DFT results

Crystal, Space group, Case, Functional, Remark, "Distance from the Mo atom to its nearest neighbour, Te (charge +3) [Å]", "Distance from the Mo atom to its nearest neighbour, Te (charge +2) [Å]"
BiSbTe3, "P2/m, #10", "Mo at an interstitial site (Mo(i)), ordered phase of the alloy", DD-RSH-CAM, this charge state isn't settled, 2.81, 2.86